Simulation summary

Formula & Case & Theory & Remark & Mo 3d5/2 BE (vs. EF, one-point calibration to experiment) [eV] & Mo 3d5/2 core-level shift with respect to the substrate line [eV] \\
\hline
adsorbate-free Mo (110) facet & surface Mo atom (bonded to H and 10 Mo, and to C of the adsorbate; level with the adsorbate-free surface's top heavy atom; one of 2 alike) beside intact adsorbed MgCp2, surface concentration Γ = 0.89 nm⁻² & RPBE ΔSCF on r2SCAN+rVV10 geometries & its lab check passed, but had no case like this; partly dissociated, with a bond stretched by over 18% & 227.64 & -0.26 \\